{"compound": "Ag₂Mg₅Sr", "space_group": "Immm", "method": "r2SCAN meta-GGA", "colour CIELAB (L*)": 90, "colour CIELAB (a*)": 0.00, "colour CIELAB (b*)": 2, "colour CIELAB (C*)": 2}
{"compound": "PtPdB", "space_group": "Pmn2₁", "method": "r2SCAN meta-GGA", "mean Bader charge (Pd) [e]": 0.02, "mean Bader charge (Pt) [e]": -0.38, "mean Bader charge (B) [e]": 0.36}